film of perovskite GdScO3 (110) on tetragonal SrCu2O2 (100) by r2SCAN+rVV10 -> work of separation 1.57 J m-2, shortest interatomic distance across the interface 1.89 Å, interface dipole Δ -0.65 eV
NiAl (110)/WSi2 (001) interface by r2SCAN+rVV10 -> work of separation 3.16 J m-2, adhesion energy Wad (capped at twice the metal's surface energy) 3.16 J m-2, contact angle 54 °, equilibrium interface separation deq 1.88 Å
film of cubic ZrN (100) on cubic ZrOS (110) by r2SCAN+rVV10 (remark: this method failed a lab check: work of separation) -> work of separation 1.22 J m-2
film of hexagonal CdS (10-10) on InSe (0001) [P63/mmc] by r2SCAN+rVV10 -> work of separation 0.32 J m-2, shortest interatomic distance across the interface 3.07 Å, interface dipole Δ 0.64 eV
Ni(001) on GaPO4(01−12) (berlinite structure) by r2SCAN+rVV10 (remark: this method failed a lab check: a work of adhesion's change between two substrates) -> work of separation 1.17 J m-2, adhesion energy Wad (capped at twice the metal's surface energy) 1.17 J m-2, contact angle 127 °
film of zinc-blende BeTe (110) on half-Heusler YPtSb (110) by r2SCAN+rVV10 -> work of separation 0.77 J m-2, shortest interatomic distance across the interface 2.24 Å, interface dipole Δ 0.60 eV
film of tetragonal CdSiAs2 (101) on cubic CdS (110) by r2SCAN+rVV10 -> work of separation 0.71 J m-2, shortest interatomic distance across the interface 2.26 Å, interface dipole Δ -0.45 eV
film of hexagonal Tc (10-11) on enargite-type Cu3PSe4 (010) by r2SCAN+rVV10 (remark: this method failed a lab check: work of separation) -> work of separation 3.27 J m-2
Pd (111)/BaWO4 (101) interface by r2SCAN+rVV10 (remark: this method failed a lab check: a work of adhesion's change between two substrates) -> work of separation 0.66 J m-2, adhesion energy Wad (capped at twice the metal's surface energy) 0.66 J m-2, contact angle 131 °
film of hexagonal BaNiO3 (10-10) on rhombohedral NaBiO3 (0001) by r2SCAN+rVV10 -> work of separation 0.95 J m-2, shortest interatomic distance across the interface 2.21 Å, interface dipole Δ -0.36 eV
film of AlB2-type YSi2 (10-11) on hexagonal Dy (0001) by r2SCAN+rVV10 -> work of separation 2.33 J m-2, shortest interatomic distance across the interface 2.84 Å, Φ(YSi2) − Φ(Dy) 0.75 eV
Re (0001)/SrO-ended SrTiO3 (001) interface by r2SCAN+rVV10 (remark: the interface didn't stay intact; this method failed a lab check: a work of adhesion's change between two substrates) -> work of separation 1.11 J m-2, adhesion energy Wad (capped at twice the metal's surface energy) 1.11 J m-2, contact angle 131 °
P-4m2 Ga2AsP(100) [zincblende (110)] on R-3m AgScO2(01-12) by r2SCAN+rVV10 -> work of separation 0.88 J m-2, shortest interatomic distance across the interface 1.63 Å, interface dipole Δ 1.20 eV
Ni (001)/Ta3N5 (110) interface by r2SCAN+rVV10 (remark: this method failed its lab check) -> work of separation 2.46 J m-2, adhesion energy Wad (capped at twice the metal's surface energy) 2.46 J m-2, contact angle 99 °
F-43m SiC(110) on Pnma LaYO3(001) by r2SCAN+rVV10 -> work of separation 2.36 J m-2, shortest interatomic distance across the interface 1.66 Å, interface dipole Δ 2.29 eV
TiN (001)/TaC (001) interface by r2SCAN+rVV10 -> work of separation 1.28 J m-2, adhesion energy Wad (capped at twice the metal's surface energy) 1.28 J m-2, contact angle 106 °, equilibrium interface separation deq 2.45 Å